Simulation summary

Within DFT (PBEsol), Hg5S2SeTe2 (space group C2/m) (in the Sn5S2SeTe2 lattice) is found to have a density of states within about 0.2 eV of the Fermi energy of 0.399 states/eV per atom.
NbPdPt (space group I4mm) was studied in r2SCAN+rVV10, where its average volume per atom equals 16 Å³ per atom.
cubic cadmium(II) selenide (space group F-43m) (-3% [110] uniaxial strain) was studied in N12 (remark: without LO-TO splitting), where its highest Γ-point phonon frequency equals 167 cm^-1. In the lab, unstrained CdSe (zincblende, F-43m) shows a zone-centre TO phonon of 169 cm⁻¹ (300 K).
wurtzite magnesium selenide (space group P63mc) (-4.5% biaxial strain parallel to (10-10)) was studied in LMBJ, where its calculated Eg equals 4.0 eV. When unstrained MgSe (zinc blende, F-43m) is measured, the band gap is 4.05 eV (300 K).